Cl6Tl3V (P2_1/c)
functional: r²SCAN+U+rVV10
theoretical band-gap energy: 1.2 eV

LaYO2(CN2) (P3m1)
functional: HSE06
theoretical band-gap energy: 5.1 eV